First-principles data

We ran PET-OMAD-S (machine-learned potential) on In2PN [P-4m2] and found that its max. Γ phonon freq. (computed cell) is 470.6 1/cm and its ΔH<sub>mix</sub> relative to InP (F-43m) and InN (F-43m) is 131.9 meV/atom.
When Ge is calculated with DFT (r2SCAN), the max. Γ phonon freq. (computed cell) is 295.9 1/cm.